Crystal, Symmetry, Case, Functional, Remark, Result, measured
orthorhombic PbHf₃C₂Ge₂, "Cmm2, orthorhombic", -, PBEsol, doubtful: it includes the strain energy of another functional's geometry, ΔH_f 0.24 eV per atom, -
GeHg2SnO5, P3m1, -, HSEsol, -, theoretical bandgap energy 0.00 eV, -
ZrSn3S8, Pm, -, rev-vdW-DF2, -, ρ 4.221 g/cm^3; average nearest-neighbor distance 2.578 Å; unit-cell edge length a 6.406 Å; unit-cell edge length b 3.672 Å; cell parameter along the c axis 11.77 Å; lattice angle β of the conventional cell 90.67 °, -
monoclinic HfMoO₅, "C2, monoclinic", at 4 GPa, PBEsol, -, volume 11.7 Å3/atom, -
tetragonal Cu₂MnGaTe₄, "I-4, tetragonal", -1.6% biaxial strain in the (001) plane, PBEsol, -, unit-cell edge length a 5.844 Å; cell parameter along the c axis 12.26 Å; ρ 6.048 g/cm^3; average nearest-neighbor distance 2.549 Å; shortest Ga nearest-neighbour distance 2.628 Å; largest Ga–ligand distance in the first coordination shell 2.628 Å, -
tetragonal ordered AlP₀.₅As₀.₅, "P-4m2, tetragonal", -, PBE, -, single-crystal elastic constant C33 114.1 GPa; single-crystal elastic constant C44 55.62 GPa; Hill-averaged Poisson ratio 0.257; H_V (empirical estimate) 6.550 GPa; v_L (polycrystal) 6.654 km s⁻¹; transverse sound velocity v_t of the polycrystalline aggregate 3.805 km s⁻¹, -
platinum diselenide, -, sheet, HSEsol, -, theoretical minimum direct band gap 2.197 eV, -
orthorhombic FeNiB₂, "Amm2, orthorhombic", -1.5% biaxial strain in the (001) plane, PBEsol, -, net magnetic moment μ 0.23 μ_B/atom, -
defect chalcopyrite cadmium indium telluride, -, -, rSCAN, -, electron effective mass 0.13 m_0, "electron mass = 0.15 m_e (approximate, thermoelectric power)"
hexagonal LaFe₃Si₂, "P6/mmm, hexagonal", -, SevenNet-l3i5 (machine-learned potential), -, single-crystal elastic constant C44 60.21 GPa; Hill-averaged Poisson ratio 0.351; v_L (polycrystal) 5.362 km s⁻¹; transverse sound velocity v_t of the polycrystalline aggregate 2.569 km s⁻¹; θ_D from the mean sound velocity 351.1 K, -
trigonal MgCd₃Zn₂O₆, "P3m1, trigonal", P3m1 order with 25% unlike pairs, MACE-MPA-0 (machine-learned potential), -, volume 14.6 Å3/atom, -
trigonal ordered In₀.₅Al₀.₅P₀.₅As₀.₅, "P3m1, trigonal", "+1% biaxial strain in the (0001) plane, other dimensions held", PBEsol, without LO-TO splitting, top zone-centre optical mode 399 cm^-1, -
Li2TaNbO6, R3, at 4 GPa, revPBE, -, theoretical minimum direct band gap 3.792 eV, -
CuPt-ordered Ga₀.₅Al₀.₅As, -, at 1.5 GPa, r2SCAN, -, lowest ω_opt(Γ) (< 0 if imaginary) 65.94 cm^-1, -
trigonal strontium titanate, "P3m1, trigonal", -, PBE, -, ρ 4.752 g/cm^3; average nearest-neighbor distance 2.101 Å; unit-cell edge length a 3.523 Å; cell parameter along the c axis 5.964 Å; Ti-site bond length averaged over the 7 nearest neighbours 2.181 Å, "SrTiO3 (tausonite, cubic perovskite, Pm-3m): density = 5.12 g/cm³"
trigonal ordered W₀.₇₅Mo₀.₂₅S₀.₅Se₁.₅, "P3m1, trigonal", -0.8% biaxial strain in the (0001) plane, GLLB-SC, doubtful, directionally averaged hole effective mass (harmonic mean) 1.237 m_0, -